First-principles data

In6AlP7 in R3m by GFN1-xTB (tight binding) => elastic constant C44 23.58 GPa, Poisson's ratio (Hill average) 0.330, Vickers hardness (empirical estimate) 3.919 GPa
YScTa2Ir4Sb2P2 in Pm by HSE06 => mean distance from Sb to its 4 nearest neighbours 2.715 Å, mean distance from P to its 4 nearest neighbours 2.607 Å
La4Pt in I4/m, neutral lanthanum interstitial, simulation box of 25 atoms by r2SCAN+SOC => density of states within about 0.4 eV of the Fermi level 1.145 states/eV per atom
MnPt6Ni5 in P2/m by PBEsol+SOC => net moment 0.48 μB per atom